We ran GGA-PBE on the (010) surface of Cd5Se2Te3 (space group Cm) (4.6 Å film) and found that its ionization potential is 5.5 eV. When monoclinic HfZrS2Te2 (space group Pm, no. 6) is calculated with r2SCAN+D3(BJ), the density of states within about 0.4 eV of the Fermi energy is 0.194 states/eV per atom. When Fe4Te3S5 (space group R3) is calculated with GGA-PBE, the density is 6.658 g/cc, the average nearest-neighbour interatomic distance is 2.355 Å, the cell parameter a is 8.081 Å, the cell parameter along the c axis is 10.14 Å, the average nearest-neighbor distance around Te (CN = 4) is 2.492 Å and the average nearest-neighbor distance around S (CN = 4) is 2.373 Å. We ran r²SCAN on tetragonal BiSi2NbO8(100) surface (space group I-4m2, no. 119) (d_slab = 6.8 Å) and found that its average nearest-neighbour interatomic distance is 1.714 Å, its film thickness measured between the outermost atomic centers is 5.883 Å and its shortest interatomic distance d_min is 1.592 Å. We ran GGA-PBEsol on orthorhombic Au3In(100) surface (space group Pmmn, no. 59) (d_slab = 4.7 Å) and found that its E_surf is 0.8 J/m^2. We ran r²SCAN on a (0001) film of La (about 9 Å thick) and found that its density of states within about 0.2 eV of the Fermi energy is 1.940 states/eV per atom. When tetragonal Sn2ZrTiO6 (space group I4mm, no. 107) is calculated with MACE-MPA-0 (machine-learned potential) (remark: doubtful: it relaxed to a cell whose proportions differ from the given one's by over 8%), the atomic volume is 15 Å^3/atom. We ran rev-vdW-DF2 on trigonal In2GaSeS3 (space group P3m1, no. 156) and found that its density of states within about 0.4 eV of the Fermi energy is 0.380 states/eV per atom. We ran GGA-PBEsol on orthorhombic Zr3CN2 (space group Immm, no. 71) and found that its atomic volume is 12 Å^3/atom. When monoclinic Ga2Al3As5 (space group Cm, no. 8) is calculated with GGA-PBEsol (remark: doubtful: it relaxed to a cell whose proportions differ from the given one's by over 8%), the theoretical smallest direct gap is 0.945 eV. When L12 TiZn3 (space group Pm-3m, no. 221) is calculated with RPBE, the density of states within about 0.2 eV of the Fermi energy is 0.762 states/eV per atom and the mean carrier speed at the Fermi energy is 3.644 10⁵ m/s. When Ag substituting for Mn in L12 MnPt3 (space group Pm-3m) (1 in 8) is calculated with SevenNet-0 (machine-learned potential), the substitution energy E_sub is 1.2 eV.